Simulation summary

InAlO3 [C2/m] was studied in PBE+D3(BJ) (remark: doubtful), where its harmonic average of the effective mass of holes over crystal directions equals 3.951 m0.

spinel S<sub>4</sub>Sc<sub>2</sub>Zn was studied in mBJ, where its harmonic average of the effective mass of holes over crystal directions equals 0.605 m0.

ordered MoSe<sub>0.5</sub>Te<sub>1.5</sub> [Pmn2<sub>1</sub>] was studied in rev-vdW-DF2, where its harmonic average of the effective mass of holes over crystal directions equals 1.471 m0.

CaCdO<sub>6</sub>Si<sub>2</sub> [C2/c] was studied in mBJ, where its harmonic average of the effective mass of holes over crystal directions equals 2.886 m0.

ordered Sb<sub>2</sub>Se<sub>1.5</sub>Te<sub>1.5</sub> [Pm] was studied in r2SCAN+D4 (remark: doubtful: the gap is so narrow that the bands may be inverted), where its harmonic average of the effective mass of holes over crystal directions equals 0.261 m0.

Na4O12IBr3 [R3] was studied in DFT (PBEsol), where its harmonic average of the effective mass of holes over crystal directions equals 4.221 m0 and its NaO<sub>3</sub>Br–NaO<sub>3</sub>I mixing energy (P213 endmembers as reference) equals 4.154 meV per atom.

Within DFT (PBEsol), ordered Na<sub>0.5</sub>K<sub>0.5</sub>Cl [Cmcm] is found to have a harmonic average of the effective mass of holes over crystal directions of 4.843 m0.

Within DFT-LDA, MoS<sub>5</sub>SeW<sub>2</sub> [Cm] is found to have a harmonic average of the effective mass of holes over crystal directions of 0.677 m0.

ClCs<sub>2</sub>HgI<sub>5</sub>Pd [Fmm2] was studied in PW91 (remark: doubtful), where its harmonic average of the effective mass of holes over crystal directions equals 1.110 m0.

Within r2SCAN meta-GGA, CsSnI2Br perovskite [P4/mmm] is found to have a harmonic average of the effective mass of holes over crystal directions of 0.050 m0.

An atomically thin sheet of Hf<sub>2</sub>S<sub>6</sub>Sn [C2/m] (layer count 1) was studied in rev-vdW-DF2, where its harmonic average of the effective mass of holes over crystal directions equals 0.410 m0.

Within DFT (PBEsol), O<sub>7</sub>Sc<sub>2</sub>SiTi [Cm] (remark: doubtful) is found to have a harmonic average of the effective mass of holes over crystal directions of 4.707 m0.

A sheet of SnGeBi4Te8 [C2/m] (2 layers) was studied in rev-vdW-DF2, where its harmonic average of the effective mass of holes over crystal directions equals 0.334 m0.

Within DFT-LDA, an atomically thin sheet of SSb<sub>6</sub>Se<sub>4</sub>Te<sub>4</sub> [Cm] (2 ML) is found to have a harmonic average of the effective mass of holes over crystal directions of 0.450 m0.

Within r2SCAN+D3(BJ), zinc-blende CdTe [F-43m] is found to have a harmonic average of the effective mass of holes over crystal directions of 0.208 m0, a polycrystalline shear modulus in the Voigt-Reuss-Hill approximation of 13.93 GPa, an E<sub>VRH</sub> of 37.66 GPa, a c<sub>11</sub> of 53.22 GPa, a c<sub>12</sub> of 36.82 GPa and a c<sub>44</sub> of 19.88 GPa. In experiments on CdTe (F-43m), the hole mass is 0.63 m_e (zincblende, 300 K), the shear modulus is 14.2 GPa, the Young's modulus is 36.5 GPa (polycrystal, 298 K, hot-pressed Irtran), the C11 is 53.6 GPa (300 K), the C12 is 36.8 GPa (298 K) and the C44 is 19.9 GPa (cubic, single crystal).

Within r2SCAN+D3(BJ), ordered MoS<sub>1.5</sub>Se<sub>0.5</sub> [Pm] is found to have a harmonic average of the effective mass of holes over crystal directions of 0.763 m0.

Cd<sub>8</sub>HgS<sub>2</sub>Se<sub>10</sub>Zn<sub>3</sub> [P1] was studied in r2SCAN meta-GGA, where its harmonic average of the effective mass of holes over crystal directions equals 0.273 m0 and its Cd<sub>4</sub>Hg<sub>2</sub>SSe<sub>5</sub>–Cd<sub>4</sub>Zn<sub>2</sub>SSe<sub>5</sub> mixing energy (Cm endmembers as reference) equals -0.426 meV per atom.

KLiBiNbO6 [R3] was studied in DFT (PBE), where its harmonic average of the effective mass of holes over crystal directions equals 2.431 m0.

Lu2S3 [R-3c] was studied in PBEsol+D3, where its harmonic average of the effective mass of holes over crystal directions equals 0.455 m0.

α-ClCs [Pm-3m] was studied in DFT (PBEsol), where its harmonic average of the effective mass of holes over crystal directions equals 1.247 m0.

Within DFT-LDA, Ga<sub>3</sub>In<sub>9</sub>S<sub>2</sub>Se<sub>9</sub>Te [P31m] (remark: doubtful: the gap is so narrow that the bands may be inverted) is found to have a harmonic average of the effective mass of holes over crystal directions of 0.086 m0.

HgMg<sub>3</sub>S<sub>8</sub>Zn<sub>4</sub> [R3m] was studied in optB88-vdW, where its harmonic average of the effective mass of holes over crystal directions equals 0.412 m0.

Within DFT (PBE), BeF<sub>6</sub>Pd [R-3] is found to have a harmonic average of the effective mass of holes over crystal directions of 3.170 m0, a polycrystalline shear modulus in the Voigt-Reuss-Hill approximation of 41.45 GPa, an E<sub>VRH</sub> of 99.86 GPa, a c<sub>11</sub> of 96.89 GPa and a c<sub>12</sub> of 10.91 GPa.

An atomically thin sheet of ordered AlSe<sub>0.5</sub>S<sub>0.5</sub> [P6<sub>3</sub>mc] (layer count 1) was studied in PBEsol+D3(BJ) (remark: doubtful), where its harmonic average of the effective mass of holes over crystal directions equals 2.767 m0.